[hybrid DFT (HSE06)] V2Bi5O12 (space group C2/m), spins alternating (110) planes: largest atomic spin magnetic moment = 0.982 μB